Calculations on the Rh2Cu2Zn3 (0001) surface (R-3m) (12.0 Å film) with DFT (r2SCAN) yield a surface energy per unit area of 1.54 J m⁻².

Calculations on the GdMn2Si2 (100) surface (I4/mmm) (5.8 Å film) with hybrid DFT (HSE06) (remark: doubtful: it includes the strain energy of another functional's geometry) yield a surface energy per unit area of 1.63 J m⁻².

With DFT (r2SCAN), we obtain for the MgPtIn (100) surface (I4mm) (15.6 Å film) a surface energy per unit area of 1.18 J m⁻².

Calculations on the IrGa2O6 (010) surface (Pnnm) (10.3 Å film) with DFT (PBEsol) yield a surface energy per unit area of 1.29 J m⁻².

With r2SCAN+D3(BJ), we obtain for the MgOsO4 (010) surface (Cmmm) (16.2 Å film) a surface energy per unit area of 1.04 J m⁻².

With HISS, we obtain for the (100) surface of CaNi2In2 (I4/mmm) (4.3 Å film) (remark: doubtful: it includes the strain energy of another functional's geometry) a surface energy per unit area of 0.98 J m⁻².

Calculations on the MgZn4Se4Te (010) surface (Imm2) (4.1 Å film) with SG4 (remark: doubtful: it includes the strain energy of another functional's geometry) yield a surface energy per unit area of 0.30 J m⁻².

Calculations on the Tl2PdHgCl6 (010) surface (C2/m) (10.2 Å film) with DFT-LDA (remark: doubtful: it includes the strain energy of another functional's geometry) yield a surface energy per unit area of 0.21 J m⁻².